First-principles data

[ωB97X-D3(BJ)] gaseous GaEtCl, name: chloro(ethyl)gallium: distance from central Ga to ligand C = 2.014 Å, gallium–chlorine distance = 2.183 Å, C–Ga–Cl valence angle = 114 degrees
[scalar-relativistic Hartree-Fock] pair of neutral Li and I atoms in vacuum, lowest electronic state found, relative to the separate atoms (remark: not checked against measurements): pair potential V(r) at r = 0.8 Å = 90.75 eV, pair potential V(r) at r = 0.9 Å = 59.56 eV, pair potential V(r) at r = 1 Å = 40.60 eV, pair potential V(r) at r = 1.1 Å = 28.40 eV, pair potential V(r) at r = 1.2 Å = 19.95 eV, pair potential V(r) at r = 1.3 Å = 13.73 eV
[CCSD(T)//ωB97X-D3(BJ)] the gas-phase dissociation MoO2Cl2 → MoOCl2 + O (remark: not checked against measurements; some of this molecule's thresholds have a large triples correction): energy required to break the bond at T = 0 K = 6.17 eV
[LAK on r2SCAN geometries] InGaZnO₄ (amorphous, quench rate = 270 K/ps), In atom (neighbours O at 2.06, 2.09, 2.09, 2.18 and 2.51 Å; nearest metal Zn at 3.03 Å; 3.67 Å from the defect) at an O vacancy (charge +1; the missing O was bonded to 1 In and 2 Ga; nearest metals Ga at 1.5 Å, Ga at 1.7 Å, In at 2.4 Å, In at 3.4 Å and In at 3.7 Å) (remark: a learned potential made the glass; this form is never the stable one in HSE06): s-projected atomic spin population (PAW sphere) = 0.001 electrons, l = 1 projected spin population in the atom's PAW augmentation sphere = 0.000 electrons, d component of the site-projected spin magnetisation (PAW sphere) = 0.000 electrons